First-principles data

According to DFT-PBEsol, Mg2SeTe (space group R3m, no. 160) (remark: without LO-TO splitting) has a highest Γ-point phonon frequency of 297 cm-1.